Calculated properties

At the AFQMC on cohesion (against r2SCAN) level, lithium oxide (Fm-3m) shows an AFQMC correction to E_coh of 0.04 eV/atom.